Simulation summary

When NiCl2 on Al/Ni-terminated NiAl(110) is calculated with detailed balance with unit sticking on r²SCAN+rVV10//rev-vdW-DF2 (remark: the same calculation in rev-vdW-DF2 missed its lab check on binding energies), the log10 of the desorption rate constant in s⁻¹ (200 °C) is -12.1, the log10 of the desorption rate constant in s⁻¹ (300 °C) is -7.1 and the log10 of the desorption rate constant in s⁻¹ (400 °C) is -3.6.
We ran PBE0-D3(BJ)/SMD//B3LYP-D4 with 12 explicit outer waters on the complexation reaction [Fe(H2O)6]³⁺ + C2H6O2 = [Fe(C2H6O2)(H2O)4]³⁺ + 2 H2O in water (ligand, in any protonation state: ethylene glycol) (remark: the same calculation in ωB97M-V/SMD missed its lab check; the method's mean absolute error on like measurements is 2.2 log units) and found that its log10 of the binding constant at 25 °C is 1.9.
We ran PBEsol on the band of the Si-H stretch of SiH bonded to three N (9 modes per cell) on β-Si3N4(0001) with 6.0 Si-H and 6.0 NH per nm² (cell area 1.5 nm²) (remark: not checked against measurements) and found that its infrared intensity (per cell, field normal to the surface) is 260 km/mol.
When a Cl atom (in Cl2OW; bonded to W; one of 2 alike) of reacted WOCl4 (split into Cl2OW (on Si) and 2 × Cl (on Si)) on pristine p(2×2)-reconstructed Si(100) with buckled dimers (surface coverage 0.85 nm⁻²) is calculated with r²SCAN+rVV10 (remark: other products may be lower), the bond length Cl-W is 2.23 Å and the height above the adsorbate-free surface's top heavy atom is 3.3 Å.
When the gas-phase reaction Sc(MeCp)3 → ScH(MeCp)2 + cyclo[C(CH2)CHCHCHCH] is calculated with CCSD(T)//PBE0-D3(BJ) (remark: not checked against measurements), the reaction enthalpy at 298 K is 224.2 kJ/mol.
We ran PBE0-D3(BJ)//ωB97X-D3(BJ) on dissociative attachment (e + W(NO) → NO⁻ + W, gas phase) (remark: not checked against measurements; a ground state's spin is unsure) and found that its thermochemical threshold energy at 0 K is 2.87 eV.
When the dissociation of adsorbed Zn(C2H5)Cl into adsorbed Zn(C2H5) and Cl on Ru(0001) is calculated with optB88-vdW//rev-vdW-DF2 (remark: the same calculation in rev-vdW-DF2 missed its lab check; no saddle, as the path falls straight to the products; a reactant or product has no intact minimum), the energy of the proposed path's top relative to the gas-phase reactant is -1.40 eV.
When Na migration by the vacancy mechanism in NiSi (space group Pnma) (on Si's site, paired with a vacancy of Si, axes b < a < c, rich limits set by the pure elements or spontaneous vacancies, ignoring other compounds) is calculated with PBEsol on r²SCAN geometries (remark: the same calculation in r2SCAN missed its lab check; diffusion in real samples may be far faster), the activation energy of diffusion with equilibrium vacancies (Ni-rich) is 2.39 eV and the activation energy of diffusion with equilibrium vacancies (Si-rich) is 3.57 eV.
We ran r²SCAN+rVV10 on a surface Hf atom (bonded to 5 O, and to 2 Cl of the adsorbate; 0.7 Å below the adsorbate-free surface's top heavy atom) beside reacted TiCl4 (split into Cl3Ti (on Hf and O) and Cl (on Hf)) on clean (001)-oriented monoclinic HfO2 surface (surface coverage 0.95 nm⁻²) (remark: the surface is metastable, as it has a lower form; other products may be lower) and found that its shortest bond length Hf-O is 1.95 Å, its longest bond length Hf-O is 2.34 Å, its shortest bond length Hf-Cl (to the adsorbate) is 2.53 Å and its longest bond length Hf-Cl (to the adsorbate) is 2.80 Å.
We ran r2SCAN on a Ga vacancy near the interface of Al2O3 on GaN(0001) (d = 0.8 Å from interface 1 into GaN, (0001) Ga-face of GaN abutting Al2O3, NN: 3 N + 1 O) (remark: one site in one model; shallow levels aren't counted; the defect moves or rebonds away from this site; includes a wider rearrangement of the stack) and found that its stable charge with the Fermi level at the VBM of GaN is 3 e and its stable charge with the Fermi level at the CBM of GaN is -3 e.
We ran HSE06 on the point defect Pd_i in anatase O2Ti (space group I41/amd) (remark: a lower state may be missing; less sure for a partly filled d or f shell; the host's gap is unsure; this method missed its lab check) and found that its transition level above valence band (+4/+2) is 1.40 eV, its transition level below conduction band (+4/+2) is 2.28 eV, its transition level above valence band (+2/+1) is 3.09 eV, its transition level below conduction band (+2/+1) is 0.59 eV, its transition level above valence band (+1/0) is 3.59 eV and its transition level below conduction band (+1/0) is 0.09 eV.
When a Sn atom (in F3Sn; bonded to 3 F, and to 2 O of the surface) of reacted SnF4 (split into F3HOSn (with OH from the slab, on O) and F (on Al)) on hydroxylated α-Al2O3 (0001) facet with bridge-bonded OH at a surface concentration of 15.3/nm² (surface coverage 0.73 nm⁻²) is calculated with r²SCAN ΔSCF on r²SCAN+rVV10 geometries (remark: its lab check passed, but had no case like this; its calibration, in a metal, may not carry over; other products may be lower; less sure, as electrons probably drifted into a level that the hole pulls down), the core-level Sn 3d5/2 binding energy (from the vacuum level of the adsorbate-free surface, calibrated to one measured line) is 492.14 eV.
We ran HSE06 ΔSCF on r²SCAN geometries on an In atom (neighbours O at 2.10, 2.20, 2.23, 2.24 and 2.41 Å; H at 1.80 Å; nearest metal Zn at 3.09 Å; 1.8 Å from the defect) at an O vacancy holding one H (charge -1; as H on metal; the missing O was bonded to 3 In and 1 Ga; nearest metals Ga at 1.5 Å, Zn at 1.9 Å, Ga at 2.2 Å, Zn at 3.2 Å and Ga at 3.3 Å) in amorphous InGaZnO4 (remark: not checked against measurements; a learned potential made the glass; metals trap two of the electrons, and in HSE06 such forms are almost never as stable as charge +1; without the cell's charged background, about 0.2 eV higher per unit of positive charge) and found that its core-level In 3d binding-energy shift (relative to its element's mean in the defect-free film) is -0.33 eV.
When P42/nmc-phase HfO2 whose cation sites are 9.38% Sr and whose O sites are 4.69% vacant, the vacancies compensating the dopant (stress-free, Hf29Sr3O61 SQS supercell, one configuration) is calculated with HSE06 on r²SCAN+rVV10 geometries (remark: not checked against measurements; the tetragonal cell is distorted, and is tetragonal only on average), the theoretical band gap (counting any defect levels) is 5.90 eV.
When a Si atom (in C2H7Si; bonded to H and 2 C, and to N of the surface) of reacted SiHMe3 (split into C2H7Si (on Al and N) and CH3 (on Al)) on AlN(10-10) (clean surface) (surface coverage 1.08 nm⁻²) is calculated with PBEsol ΔSCF on r²SCAN+rVV10 geometries (remark: its lab check passed, but had no case like this; other products may be lower), the core-level Si 2p3/2 binding energy (from the vacuum level of the adsorbate-free surface, calibrated to one measured line) is 106.08 eV.
When the point defect Zn_Ti in cubic O3SrTi (using elemental reference phases for the atomic chemical potentials) is calculated with HSE06 (remark: a hybrid suits this metal reservoir poorly; not checked against measurements), the formation energy with Fermi level in mid gap is 7.09 eV, the most stable charge with Fermi level in mid gap is -2 e, the formation energy with Fermi level at valence band top (charge +2) is 8.56 eV, the formation energy with Fermi level at valence band top (charge +1) is 8.80 eV and the formation energy with Fermi level at valence band top (charge -2) is 10.42 eV.